| Compound | Symmetry | Case | Functional | Calculated band gap [eV] |
|---|---|---|---|---|
| Hg3S2Se | #9 | (010) surface, 6.3-Å-thick slab | HSE06 | 1.62 |